Calculated properties

* bare tetragonal SrTiO3(001), TiO2-ended, ordered monolayer of the sulfonic acid C6H6O3S (R-SO3H → RSO3* + H*, R = phenyl, H* on a surface anion): rev-vdW-DF2 (remark: not checked against measurements; a small difference, which magnifies errors) ΔE$_{rxn}$ per additional molecule for a coverage change from 2.20 to 3.30 nm⁻² (exothermic if negative) -2.9 eV, ΔE$_{rxn}$ per additional molecule for a coverage change from 3.30 to 4.95 nm⁻² (exothermic if negative) -0.6 eV